Calculated properties

When a MeCp adlayer on the Rh(100) surface (cell cross-section 1.82 nm^2) is calculated with optB88-vdW//rev-vdW-DF2 (remark: not checked against measurements), the average formation energy per adsorbate at a coverage of 0.6 nm⁻², relative to gas-phase CH4 and H2 is 3.64 eV, the average formation energy per adsorbate at a coverage of 1.1 nm⁻², relative to gas-phase CH4 and H2 is 3.68 eV, the average formation energy per adsorbate at a coverage of 1.7 nm⁻², relative to gas-phase CH4 and H2 is 3.71 eV, the average formation energy per adsorbate at a coverage of 2.2 nm⁻², relative to gas-phase CH4 and H2 is 3.73 eV and the average formation energy per adsorbate at a coverage of 2.8 nm⁻², relative to gas-phase CH4 and H2 is 3.84 eV.
When layer of N adatoms on the (100) surface of Ir (cell cross-section 1.19 nm^2) is calculated with optB88-vdW//rev-vdW-DF2 (remark: the surface itself rearranges), the average formation energy per adsorbate at a coverage of 8.4 nm⁻², relative to gas-phase N2 is 0.01 eV, the average formation energy per adsorbate at a coverage of 10.1 nm⁻², relative to gas-phase N2 is 0.14 eV, the average formation energy per adsorbate at a coverage of 11.8 nm⁻², relative to gas-phase N2 is 0.27 eV and the average formation energy per adsorbate at a coverage of 13.4 nm⁻², relative to gas-phase N2 is 0.36 eV.
When an adlayer of CuCp on Al/Cu-terminated η2-CuAl(001) (axes b < c < a) (cell cross-section 1.48 nm^2) is calculated with optB88-vdW//rev-vdW-DF2 (remark: not checked against measurements), the integral formation energy per adsorbate at 4.7 nm⁻², Cu(s)/CH4(g)/H2(g) references is 5.66 eV.
We ran optB88-vdW//rev-vdW-DF2 on an adlayer of CH3O on Si/Ti-terminated Ti5Si3(0001) (1.44 nm² cell) (remark: not checked against measurements) and found that its average formation energy ΔE_form per adsorbed species at 6.9 adsorbates/nm², with gaseous CH4, H2O and H2 as references is -0.63 eV, its average formation energy ΔE_form per adsorbed species at 8.3 adsorbates/nm², with gaseous CH4, H2O and H2 as references is -0.49 eV and its average formation energy ΔE_form per adsorbed species at 9.0 adsorbates/nm², with gaseous CH4, H2O and H2 as references is -0.33 eV.
When an adlayer of EtCp on Al-terminated Ni2Al3(10-11) (cell cross-section 1.93 nm^2) is calculated with RPBE//rev-vdW-DF2 (remark: not checked against measurements), the average formation energy per adsorbate at a coverage of 0.5 nm⁻², relative to gas-phase CH4 and H2 is 7.33 eV, the average formation energy per adsorbate at a coverage of 1.0 nm⁻², relative to gas-phase CH4 and H2 is 7.47 eV, the average formation energy per adsorbate at a coverage of 1.6 nm⁻², relative to gas-phase CH4 and H2 is 7.67 eV, the average formation energy per adsorbate at a coverage of 2.1 nm⁻², relative to gas-phase CH4 and H2 is 7.75 eV, the average formation energy per adsorbate at a coverage of 2.6 nm⁻², relative to gas-phase CH4 and H2 is 7.81 eV and the average formation energy per adsorbate at a coverage of 3.1 nm⁻², relative to gas-phase CH4 and H2 is 8.13 eV.
When an N,N'-dimethylacetamidinate (Me-amd) overlayer on the Al-terminated NiAl(100) surface (1.49 nm² cell, Me-amd: N,N'-dimethylacetamidinate) is calculated with rev-vdW-DF2 (remark: not checked against measurements; a forced packing, past saturation), the average formation energy ΔE_form per adsorbed species at 4.7 adsorbates/nm², with gaseous CH4, NH3 and H2 as references is 3.38 eV.
We ran r2SCAN+rVV10//rev-vdW-DF2 on θ-CuAl2(101), Al/Cu-terminated, covered by an atomic Si adlayer (cell cross-section 1.41 nm^2) (remark: not checked against measurements; the surface itself rearranges; lies above a mixture of thinner and denser layers in rev-vdW-DF2) and found that its average formation energy per adsorbate at a coverage of 6.4 nm⁻², relative to gas-phase SiH4 and H2 is -0.17 eV and its average formation energy per adsorbate at a coverage of 8.5 nm⁻², relative to gas-phase SiH4 and H2 is -0.05 eV.